Simulation summary

At the rev-vdW-DF2 level, SiH3SiH2SiH2 adsorbed on Co/Si-terminated CoSi(100) precovered with 1.9 (EtCp) per nm² (1.56 nm² cell) shows a shortest Si-Co distance (adsorbate Si, surface Co) of 2.25 Å, a shortest bond from adsorbate Si to surface Si of 2.43 Å, a shortest H-Co distance (adsorbate H, surface Co) of 1.53 Å, a maximum Si-H bond length within the adsorbate of 1.88 Å and a max. Si-Si bond length (adsorbate) of 2.65 Å.